crystal, case, method, remark, result
aqueous hydrolysis of the silicon–nitrogen bond by H2O in silicon nitride modeled as the Si(NH2)3-NHSi(OH)3 cluster, "associative mechanism, in pure water, 3 extra water molecules treated explicitly", r2SCAN-D4/SMD//B3LYP-D4, this method missed its lab check, "Gibbs energy of the fourth intermediate relative to the separated reactants (adduct, 25 °C) -7.2 kJ/mol; Gibbs energy of the fifth transition state relative to the separated reactants (Si-N breaks, 25 °C) 11.9 kJ/mol; Gibbs energy of the product complex relative to the separated reactants (25 °C) -82.8 kJ/mol"
aqueous-phase Si-N cleavage by HF + AcOH in Si(NH2)3-N(SiH3)2 (SiN cluster model), "reactants plus 3 explicit H2O, preformed etchant complex conc. 1 M, associative mechanism", r2SCAN-D4/SMD//B3LYP-D4, this method missed its lab check, "Gibbs energy of the fourth intermediate relative to the separated reactants (adduct, 25 °C) -70.0 kJ/mol; Gibbs energy of the fifth transition state relative to the separated reactants (H transfer, 25 °C) -55.1 kJ/mol; Gibbs energy of the fifth intermediate relative to the separated reactants (adduct, 25 °C) -60.0 kJ/mol; Gibbs energy of the sixth transition state relative to the separated reactants (Si-N breaks, 25 °C) -41.3 kJ/mol; Gibbs energy of the product complex relative to the separated reactants (25 °C) -120.1 kJ/mol"
H3PO4-promoted Si–N hydrolysis of the silicon nitride model cluster Si(NH2)F2-N(SiH3)2 in water, "3 extra explicit H2O, [etchant] = 1 M, associative pathway", ωB97M-V/C-PCM//B3LYP-D4, this method missed its lab check, "Gibbs energy of the fourth intermediate relative to the separated reactants (adduct, 25 °C) -20.0 kJ/mol; Gibbs energy of the fifth transition state relative to the separated reactants (H transfer, 25 °C) 34.7 kJ/mol; Gibbs energy of the fifth intermediate relative to the separated reactants (adduct, 25 °C) 1.7 kJ/mol; Gibbs energy of the sixth transition state relative to the separated reactants (Si-N breaks, 25 °C) 19.3 kJ/mol; Gibbs energy of the product complex relative to the separated reactants (25 °C) -39.7 kJ/mol"
breaking of the Si-N bond of the SiN_x model cluster Si(NH2)3-NHSi(OH)3 by the HF/H3O⁺ pair in water, "reactants plus 3 explicit H2O, preformed etchant complex conc. 1 M, associative mechanism", ωB97M-V/SMD//B3LYP-D4, this method missed its lab check, "Gibbs energy of the fourth intermediate relative to the separated reactants (adduct, 25 °C) -162.5 kJ/mol; Gibbs energy of the fifth transition state relative to the separated reactants (2 H transfers, 25 °C) -89.0 kJ/mol; Gibbs energy of the fifth intermediate relative to the separated reactants (adduct, 25 °C) -126.2 kJ/mol; Gibbs energy of the sixth transition state relative to the separated reactants (2 H transfers, 25 °C) -113.8 kJ/mol; Gibbs energy of the sixth intermediate relative to the separated reactants (adduct, 25 °C) -149.3 kJ/mol; Gibbs energy of the seventh intermediate relative to the separated reactants (adduct, 25 °C) -132.2 kJ/mol"
the aqueous cleavage of the Si-O bond of Si(OH)3-OAl(OH)3⁻ (a cluster model of a silicate of Al) by HF with H3O⁺, "3 further explicit waters, etchant at 1 mol/L, its parts already together, associative path", ωB97M-V/SMD//B3LYP-D4, "this method missed its lab check; includes the metal's uptake of water; the metal may hold too few waters; forms with a further bridge, which can be much lower, were left out", "Gibbs energy of the fourth intermediate relative to the separated reactants (adduct, 25 °C) -20.7 kJ/mol; Gibbs energy of the fifth transition state relative to the separated reactants (Si-O breaks, 25 °C) -13.9 kJ/mol; Gibbs energy of the product complex relative to the separated reactants (25 °C) -24.8 kJ/mol"
"SiF3-OSi(OH)3 + NH4⁺/F⁻ (aqueous Si–O cleavage, SiO2 cluster model)", "reactants plus 3 explicit H2O, preformed etchant complex conc. 1 M, associative mechanism", ωB97M-V/C-PCM//B3LYP-D4, this method missed its lab check, "Gibbs energy of the fourth intermediate relative to the separated reactants (adduct, 25 °C) -7.0 kJ/mol; Gibbs energy of the fifth transition state relative to the separated reactants (Si-O breaks, 25 °C) -7.0 kJ/mol; Gibbs energy of the product complex relative to the separated reactants (25 °C) -27.8 kJ/mol"
aqueous cleavage of the Si-N bond of Si(SiH3)(NH2)2-NHSiH3 (a cluster model of silicon-rich nitride) by HF with H3O⁺, "reactants plus 3 explicit H2O, preformed etchant complex conc. 1 M, associative mechanism", ωB97M-V/SMD//B3LYP-D4, this method missed its lab check, "Gibbs energy of the fourth intermediate relative to the separated reactants (adduct, 25 °C) -120.1 kJ/mol; Gibbs energy of the fifth transition state relative to the separated reactants (Si-N breaks, 25 °C) -105.6 kJ/mol; Gibbs energy of the product complex relative to the separated reactants (25 °C) -131.7 kJ/mol"
aqueous cleavage of the Si-O bond of Si(OH)3-OB(OH)3⁻ (a cluster model of borosilicate glass) by HF with H3O⁺, "reactants plus 3 explicit H2O, preformed etchant complex conc. 1 M, associative mechanism", r2SCAN-D4/SMD//B3LYP-D4, this method missed its lab check, "Gibbs energy of the fourth intermediate relative to the separated reactants (adduct, 25 °C) -26.8 kJ/mol; Gibbs energy of the fifth transition state relative to the separated reactants (Si-O breaks, 25 °C) -13.4 kJ/mol; Gibbs energy of the product complex relative to the separated reactants (25 °C) -48.0 kJ/mol"